DFT results

- ZB AsGa, under +1.5% shear between [110] and [001]: HSE06@PBE calculated smallest direct gap 1.198 eV; vs expt.: unstrained AsGa (F-43m): band gap = 1.42 eV (300 K, bulk)